With r²SCAN+rVV10, we obtain for Ac2TeSeF2 (space group P4/nmm, tetragonal) a volume per atom of 23.9 Å^3/atom.